At the rev-vdW-DF2//r2SCAN+rVV10 level, the reaction [C2H2N3]* + Mo(CO)6 → [C2H2N3]Mo(CO)5* + CO at a full inhibitor layer of 1,2,4-triazole (bound by triazole → C2H2N3* + ½ H2; 5.6 per nm²) on bare TiN(100) (1.78 nm² cell) (remark: not checked against measurements; from a constrained structure, not a true saddle) shows an E_TS − E(separated reactants) of 0.64 eV and a barrier height measured from the adsorbed state of 1.18 eV.
At the HSE06-D3(BJ)//r2SCAN+rVV10 level, the reaction O-H* + Ir(MeCp)(chd) → O-Ir(MeCp)(chd·H)* (Ir(MeCp)(chd) = (1,3-cyclohexadiene)(methylcyclopentadienyl)iridium) on methylated amorphous SiO2 with 2.8 × 10¹⁴ Si-CH3/cm² and 1.4 × 10¹⁴ OH/cm² (SiOCH model) (1.45 nm² supercell) (remark: r2SCAN+rVV10 missed its lab check on barriers; one patch of a glass that a learned potential made; the slab may have a lower form) shows a barrier height measured from the adsorbed state of 1.52 eV and an E_TS − E(separated reactants) of 0.61 eV.